| Crystal | Space group | System | Method | Remark | Result |
|---|---|---|---|---|---|
| Si(100)-(2×1):Cl with one Cl per dimer atom | - | butanethiol adsorbed, 1.18 nm² cell | r2SCAN+rVV10 | - | Δμ per cell on adsorption (positive for positive end outward) -0.01 e Å; zero-point vibrational energy correction to E<sub>ads</sub> 0.02 eV; adsorption entropy ΔS<sub>ads</sub> at 250 °C and 1 bar, harmonic approximation -159 J/(mol K) |
| polar orthorhombic Hf<sub>0.5</sub>Zr<sub>0.5</sub>O<sub>2</sub> (space group 29) with cation-site La at 6.25% and compensating O vacancies on 1.56% of the O sublattice | - | (111) film at -3% biaxial strain, one quasi-random Hf15Zr15La2O63 cell, lowest unconstrained path found for polarization reversal in 32 formula units | r2SCAN+rVV10 | - | V<sub>TS</sub> per cation 33.15 Å3; calculated bandgap (at the transition state) 3.60 eV |
| gaseous (1,3-cyclohexadiene)(methylcyclopentadienyl)iridium (Ir(MeCp)(chd)) | - | C atom (bonded to 3 H and C), isolated molecule | RPBE ΔSCF on r2SCAN+rVV10 geometries | its lab check passed, but lacked some of these elements | C 1s XPS binding energy on the vacuum scale with single-line experimental calibration 290.54 eV; C 1s BE shift from C with 4 bonded H neighbors in CH<sub>4</sub> vapor -0.30 eV |
| gaseous SnH(OH)2 | - | name: hydridodihydroxotin | binary-encounter-Bethe (BEB) theory on Hartree-Fock orbitals with an ωB97M-V threshold | not checked against measurements | peak value of the total electron ionisation cross-section Q<sub>ion</sub> 7.45 Å²; peak position of the electron-impact ionization cross section 78 eV |
| one added water molecule (whole or as two hydroxyls) in amorphous In-Ga oxide (In:Ga = 1:2) | - | - | HSE | a learned potential made the glass; not checked against measurements, and a related check on crystals missed | standard deviation over sites beside voids of the energy as two hydroxyls less that as the whole molecule 0.52 eV |
| reaction NbH3Cp2* → NbH3(Cp)* + (Cp)* on Si-terminated NbSi2(10-12) | - | - | harmonic transition-state theory on optB88-vdW//rev-vdW-DF2 | the same calculation in rev-vdW-DF2 missed its lab check on barriers | log10 of the forward rate constant in s⁻¹ at 200 °C 8.1; log10 of the forward rate constant in s⁻¹ at 300 °C 8.8; log10 of the forward rate constant in s⁻¹ at 400 °C 9.3; log10 of the fraction of gas-phase collisions with the surface that lead to reaction at 300 °C 0.0 |
| tetragonal CaZn<sub>2</sub>Al<sub>2</sub> | I4/mmm | (110) top surface, current along [1-10], single crystal with fully diffuse surfaces | r2SCAN + a Boltzmann size-effect model | not checked against measurements; its bulk resistivity comes from a calculation that missed its lab check | resistivity at 295 K for a film thickness of 5 nm 19.2 uOhm cm; resistivity at 295 K for a film thickness of 10 nm 13.6 uOhm cm; resistivity at 295 K for a film thickness of 20 nm 10.6 uOhm cm |
| fluorinated β-Ga<sub>2</sub>O<sub>3</sub>(010) with 11.6 F/nm² | - | reaction Ga(Me2amd)2* + F* → Ga vacancy + GaF(Me2amd)2(g) (Me2amd = N,N'-dimethylacetamidinate) at a top Ga atom (originally bonded to 3 F and 2 O), 1.37 nm² cell | RPBE//r2SCAN+rVV10 | not checked against measurements; a state may be metastable; the surface is metastable, as it has a lower form | ΔE<sub>des</sub> of the etch product 1.06 eV |